Calculated properties

| formula | symmetry | system | theory | result |
|---|---|---|---|---|
| Eu2O2Se | P-3m1 | -3% uniaxial strain along [11-20], other dimensions held | HSE06 | net magnetization 2.4 μB per atom |
| SrCuGe | I41md | - | PBEsol | mean density of states in a window of roughly ±0.2 eV centred on E_F 0.471 states/eV per atom |